Calculated properties

a-HfO2 with an AlNb metal gate by r2SCAN (remark: a learned potential made the glass) → work function Φ of the detached electrode 4.106 eV, unrelaxed Wad 2.170 J/m2
a-ZrO2 with a largely disordered NiSc metal gate, with 4.5 O/nm² at the interface by r2SCAN (remark: a learned potential made the glass) → work function Φ of the detached electrode 3.360 eV
a-Al2O3 with a crystalline Ti3TaN4 metal gate, with 7 O/nm² at the interface by r2SCAN (remark: a learned potential made the glass) → work function Φ of the detached electrode 6.016 eV
a-ZrO2 with a crystalline Ir metal gate, with 2 O/nm² at the interface by r2SCAN (remark: a learned potential made the glass) → work function Φ of the detached electrode 6.093 eV, unrelaxed Wad 2.099 J/m2
a-HfO2 with a crystalline Mo3Pb metal gate, with 2 O/nm² at the interface by r2SCAN (remark: a learned potential made the glass) → work function Φ of the detached electrode 4.469 eV, unrelaxed Wad 1.941 J/m2
a-HfO2 with a crystalline HfMoN2 metal gate, with 7 O/nm² at the interface by r2SCAN (remark: a learned potential made the glass) → work function Φ of the detached electrode 5.416 eV
Lu3W on amorphous HfO2 by r2SCAN (remark: a learned potential made the glass) → work function Φ of the detached electrode 3.121 eV, unrelaxed Wad 3.753 J/m2
a-ZrO2 with a crystalline Hf3TiC4 metal gate, with 4.5 O/nm² at the interface by r2SCAN (remark: a learned potential made the glass) → work function Φ of the detached electrode 5.001 eV
Tc3Ta on amorphous ZrO2 by r2SCAN (remark: a learned potential made the glass) → work function Φ of the detached electrode 4.189 eV, unrelaxed Wad 2.853 J/m2
a-ZrO2 with a crystalline Ta3NbN4 metal gate by r2SCAN (remark: a learned potential made the glass) → work function Φ of the detached electrode 5.018 eV, unrelaxed Wad 1.087 J/m2
a-Al2O3 with a crystalline Mo3W metal gate, with 7 O/nm² at the interface by r2SCAN (remark: a learned potential made the glass) → work function Φ of the detached electrode 5.429 eV, unrelaxed Wad 1.905 J/m2
a-Al2O3 with a crystalline Ag metal gate, with 4.5 O/nm² at the interface by r2SCAN (remark: a learned potential made the glass) → work function Φ of the detached electrode 5.342 eV, unrelaxed Wad 1.778 J/m2
a-ZrO2 with a crystalline HfV metal gate, with 2 O/nm² at the interface by r2SCAN (remark: a learned potential made the glass) → work function Φ of the detached electrode 3.804 eV, unrelaxed Wad 4.080 J/m2
a-Al2O3 with a crystalline W3ZrN4 metal gate, with 7 O/nm² at the interface by r2SCAN (remark: a learned potential made the glass) → work function Φ of the detached electrode 5.446 eV
crystalline Ag on amorphous HfO2 with 4.5 O/nm² between them by r2SCAN (remark: a learned potential made the glass) → work function Φ of the detached electrode 5.678 eV, unrelaxed Wad 2.922 J/m2
a-Al2O3 with a crystalline HfMoN2 metal gate, with 2 O/nm² at the interface by r2SCAN (remark: a learned potential made the glass) → work function Φ of the detached electrode 4.838 eV, unrelaxed Wad 3.385 J/m2
a-HfSiO4 with a Mo3Ta metal gate by r2SCAN (remark: a learned potential made the glass) → work function Φ of the detached electrode 3.893 eV, unrelaxed Wad 1.889 J/m2
crystalline Hf3MoN4 on amorphous HfO2 with 4.5 O/nm² between them by r2SCAN (remark: a learned potential made the glass) → work function Φ of the detached electrode 5.433 eV
crystalline MoC on amorphous ZrO2 with 7 O/nm² between them by r2SCAN (remark: a learned potential made the glass) → work function Φ of the detached electrode 5.760 eV
crystalline Ti3HfN4 on amorphous HfSiO4 with 2 O/nm² between them by r2SCAN (remark: a learned potential made the glass) → work function Φ of the detached electrode 4.299 eV, unrelaxed Wad 2.371 J/m2
a-Al2O3 with a crystalline Mo3TiC4 metal gate, with 4.5 O/nm² at the interface by r2SCAN (remark: a learned potential made the glass) → work function Φ of the detached electrode 5.099 eV
a-Al2O3 with a crystalline HfWC2 metal gate, with 4.5 O/nm² at the interface by r2SCAN (remark: a learned potential made the glass) → work function Φ of the detached electrode 4.903 eV
crystalline Pd3Hf on amorphous ZrO2 with 2 O/nm² between them by r2SCAN (remark: a learned potential made the glass) → work function Φ of the detached electrode 4.500 eV, unrelaxed Wad 3.549 J/m2
a-HfSiO4 with a crystalline Zr3WN4 metal gate, with 2 O/nm² at the interface by r2SCAN (remark: a learned potential made the glass) → work function Φ of the detached electrode 4.329 eV, unrelaxed Wad 2.964 J/m2
a-Al2O3 with a crystalline W3Zr metal gate, with 2 O/nm² at the interface by r2SCAN (remark: a learned potential made the glass) → work function Φ of the detached electrode 4.452 eV, unrelaxed Wad 3.187 J/m2
crystalline TaVC2 on amorphous HfO2 with 4.5 O/nm² between them by r2SCAN (remark: a learned potential made the glass) → work function Φ of the detached electrode 5.168 eV
a-HfO2 with a ReZn metal gate by r2SCAN (remark: a learned potential made the glass) → work function Φ of the detached electrode 4.027 eV, unrelaxed Wad 1.206 J/m2
largely disordered NiTi on amorphous Al2O3 with 2 O/nm² between them by r2SCAN (remark: a learned potential made the glass) → work function Φ of the detached electrode 3.670 eV, unrelaxed Wad 3.708 J/m2
a-HfSiO4 with a V metal gate by r2SCAN (remark: a learned potential made the glass) → work function Φ of the detached electrode 3.777 eV, unrelaxed Wad 2.350 J/m2
a-Al2O3 with a largely disordered Hf3Pt metal gate, with 7 O/nm² at the interface by r2SCAN (remark: a learned potential made the glass) → work function Φ of the detached electrode 3.725 eV
crystalline MoZr on amorphous Al2O3 with 4.5 O/nm² between them by r2SCAN (remark: a learned potential made the glass) → work function Φ of the detached electrode 3.963 eV, unrelaxed Wad 2.789 J/m2
largely disordered BeIr on amorphous ZrO2 with 2 O/nm² between them by r2SCAN (remark: a learned potential made the glass) → work function Φ of the detached electrode 4.814 eV, unrelaxed Wad 3.449 J/m2